Simulation summary

Crystal  Symmetry  Functional  Result
HfTi<sub>4</sub>Te<sub>10</sub>  C2/m, no. 12  r2SCAN+rVV10  formation energy -0.9 eV/atom
ScGaO<sub>3</sub>  Pnma, no. 62  DFT-r2SCAN  calculated band gap 5.2 eV